With rev-vdW-DF2, we obtain for OOH adsorbed on Rh(111) (remark: a bond is so stretched that an adsorbate may be little more than its pieces; some starts fell apart, so it may be short-lived) a d(O_ads–Rh_surf), shortest of 2.05 Å and an internal O-H bond length of the adsorbate of 0.98 Å. With DFT (PBEsol), we obtain for Ni5Al3 as a non-crystalline solid (quenched from the melt) (remark: a learned potential made the glass) a Fermi-level density of states of 0.60 states/(eV atom) and an energy above the Cmmm crystal of 0.173 eV/atom. With RPBE//rev-vdW-DF2, we obtain for cyclo[CCHCHCHCH] adsorbed on Si-terminated C54-TiSi2(111) precovered with 8.8 Si per nm² (slab cell with a surface area of 1.36 nm²) (remark: the same calculation in rev-vdW-DF2 missed its lab check on clean surfaces) a ΔE_f [CH4(g)/H2(g) reference] of 7.20 eV. With HSE06 hybrid DFT, we obtain for a complex of an O-site vacancy and Ge at the Al position in alpha-Al2O3 (R-3c) (charge 0, spin 1/2, about C1 symmetry, nucleus: Al with 5 O at 1.82 to 1.98 Å, 3.18 Å from the atom with the most spin) (remark: the isotropic part lacks core polarization) an isotropic hyperfine parameter a for ²⁷Al of 105 MHz and a ²⁷Al anisotropic hyperfine constant b (A∥ = a + 2b) of 8.48 MHz. Calculations on the CH3C(CH2)C(CH2)CH2 + O → CH3C(CH)C(CH2)CH2 + OH reaction with all species adsorbed on Ru(10-15) with harmonic transition-state theory on RPBE//rev-vdW-DF2 yield a log10 k_fwd (s⁻¹ per site, unit coverages) at 200 °C of -5.7, a log10 k_fwd (s⁻¹ per site, unit coverages) at 300 °C of -2.4, a log10 k_fwd (s⁻¹ per site, unit coverages) at 400 °C of -0.1 and a log₁₀(k_−1/s⁻¹), reverse step, per site with θ = 1 for each reacting adsorbate, T = 300 °C of -0.5. With HSE06 hybrid DFT, we obtain for polar orthorhombic (Pca21) Hf0.5Zr0.5O2 with Y on 6.25% of the cation sites, Ce on 3.12% of the cation sites and compensating vacancies on 1.56% of the O sites (stress-free, one quasi-random Zr15Hf14Y2CeO63 cell, single domain, axis 1 the long one and 3 along the polarization as counted from fluorite) (remark: not checked against measurements) a d33 piezoelectric coefficient of -1.4 pm/V, a d31 piezoelectric coefficient of -3.0 pm/V, a d32 piezoelectric coefficient of -2.2 pm/V, a d15 piezoelectric coefficient of -2.7 pm/V, a d24 piezoelectric coefficient of 6.9 pm/V and a clamped-film piezoelectric coefficient d33,f along c of -2.98 pm/V. With optB88-vdW//rev-vdW-DF2, we obtain for the reaction cyclo[C(CH2CH3)CH2CH2CHCH]* → EtCpH* + H* on Al/Ni-terminated NiAl(110) (EtCpH: 1-ethylcyclopentadiene) (remark: the same calculation in rev-vdW-DF2 missed its lab check) an E_TS − E_IS, with the adsorbed reactant as initial state of 0.70 eV. With LAK on r2SCAN geometries, we obtain for an In atom (neighbours O at 2.04, 2.10, 2.14, 2.16 and 2.20 Å; nearest metal In at 3.15 Å; 4.57 Å from the defect) at an O vacancy holding two H (charge +1; as H2; the missing O was bonded to 2 In, 1 Ga and 1 Zn; nearest metals Zn at 2.2 Å, Ga at 2.3 Å, In at 2.6 Å, In at 2.6 Å and Ga at 3.2 Å) in amorphous InGaZnO4 with a low mass density of 4.75 g cm⁻³ (remark: not checked against measurements; a learned potential made the glass; the isotropic part lacks core polarization; this form is never the stable one in HSE06) an isotropic hyperfine interaction with the indium-115 nucleus of 32.4 MHz, a principal value of A(¹¹⁵In) with the smallest magnitude of 30.9 MHz, a principal value of A(¹¹⁵In) with the second-largest magnitude of 31.0 MHz and a ¹¹⁵In hyperfine coupling tensor principal component (largest in magnitude) of 35.3 MHz. With LAK + Boltzmann transport with a constant mean free path, we obtain for CaCuBi (P63/mmc) (r2SCAN-relaxed structure) (remark: not checked against measurements; without dispersion, so weakly bound layers or chains may lie too far apart; its Fermi surface is small, so slight doping could change this greatly; it has a gap, or nearly one, in some functional, so may be no metal) a transverse orbital magnetoresistance Δρ/ρ at Bλ = 100 T nm (averaged over three axes) of 7.1 %, a transverse orbital magnetoresistance Δρ/ρ at Bλ = 1000 T nm (averaged over three axes) of 310 %, a longitudinal orbital MR (three-axis average, field × mean free path = 100 T nm) of 0.88 % and a longitudinal orbital MR (three-axis average, field × mean free path = 1000 T nm) of 9.8 %. With PBE0-D3(BJ) on r2SCAN+rVV10 geometries, we obtain for the reaction Al-O + HF → Al-F + H-O of one molecule with one Al-O bond in Al2SiO5 with an amorphous structure (one typical reaction site, bond length 1.8 Å, first shell of the attacked Al: 4 O, of the leaving O: 1 Si and 2 Al at 92° and 138° to the bond) (remark: a learned potential made the glass) a calculated band gap E_g at Γ of the pristine host (no molecule present) of 6.51 eV, a calculated Γ-point electronic gap of the cell in the initial state (molecule in place, not yet reacted) of 6.69 eV, a calculated band gap E_g at Γ for the transition structure of 6.59 eV and a calculated product-state energy gap of the cell at the Gamma point of 6.42 eV. With DFT (PBEsol), we obtain for the (21-30) 180° domain wall in wurtzite GaN (stepped IDB* (a kink each 2½ cells), propagating through movement of those kinks, under -2% c-plane biaxial strain) (remark: not checked against measurements) an E_DW of 409.5 mJ/m², a Peierls barrier of the domain wall per unit area of 237.3 mJ/m² and a polarization change across the domain wall of 284.2 μC cm⁻². Calculations on PCl3 on O-precovered Ir(111) (quarter monolayer, fcc hollows, 2×2 periodicity) (0.98 intact molecules per nm²) with rev-vdW-DF2 (remark: not checked against measurements; at best metastable, as a reacted form is lower in r2SCAN+rVV10) yield an energy of adsorption, negative when adsorption is favorable of -1.89 eV. With PBE0-D3(BJ)//ωB97X-D3(BJ), we obtain for the gas-phase dissociative ionization e⁻ + nBuNH2 → nBu + NH2⁺ + 2 e⁻ (parent molecule: butylamine) a thermodynamic threshold (T = 0 K) of 14.60 eV. Calculations on the reaction B-C + NH3 → B-NH2 + H-C of one molecule with one B-C bond in a-SiBCN (8 at.% H, Si28B24N54C8H10 supercell) (local environment of one bond selected as typical: 1.62 Å long, 2 N and 1 C on the attacked B, 3 B and 1 Si on the outgoing C, whose other bonds lie at 104°, 113° and 133° to it) with r2SCAN on r2SCAN+rVV10 geometries (remark: barely checked against measurements; the glass is a bond-switching model; other bonds change too; this glass's gap and easiest reactions may be those of defects; probably about 0.2 eV too low, to judge by coupled cluster on molecules; includes the molecule's move from another atom, where it may react more easily) yield an E_act with respect to the molecule's most favorable state next to the bond of 2.91 eV. Calculations on the band of the symmetric N-H stretch of NH2 bonded to Hf (one mode per cell) at the reacting site after the step N-HfCl3* + NH3 → N-HfCl2(NH2)* + HCl (earlier: HfCl4 binds at N-H and loses Cl as HCl) on β-phase Si3N4 (0001) surface with areal densities of 6.0 NH2/nm² and 6.0 NH/nm² (1.5 nm² per periodic cell) with r2SCAN+rVV10 (remark: not checked against measurements; the product may have lower forms) yield an out-of-plane IR intensity per cell of 0.0 km/mol. Calculations on c-Ge (Fd-3m) at a substitutional B doping level of 2.0×10²⁰ cm⁻³ (atomic fraction 0.463%) (neutral dopants on a regular lattice, r2SCAN cell of the dopant-free crystal, SOC off, L valley used for the CBM) with r2SCAN meta-GGA (remark: not checked against measurements) yield a band velocity at the Fermi surface normalized to the undoped band's (corrected for the dopant array's band folding) of 0.99, a band-unfolding weight on the Fermi surface of 100 %, a B-projected weight of the band at E_F of 0.4 % and a replaced-atom character of the undoped band at the Fermi surface of 0.5 %.